When ruthenium substituting for tantalum in double perovskite strontium yttrium tantalate (substituted fraction x = 1/4) is calculated with DFT (PBEsol), the net magnetic moment of the simulation cell (spin only) is 3 μ_B.

We ran r2SCAN+D3(BJ) on a 2D sheet of Ta2PtS6 [C2/m] (1L nanosheet) and found that its mean nearest-neighbour distance is 2.399 Å, its thickness t measured between outermost atomic centres is 3.629 Å, its a is 3.275 Å and its b is 18.16 Å.

We ran HSE06 hybrid DFT on a neutral arsenic vacancy (site 2 of 6) in ordered Ga0.5Al0.5As [P3m1] (36-atom simulation cell) and found that its calculated HOMO-LUMO gap is 0.000 eV.

When F substituting for C (site 1 of 8) in 24R-SiC [R3m] (12.5% F) is calculated with HSE06 hybrid DFT, the calculated HOMO-LUMO gap is 0.000 eV.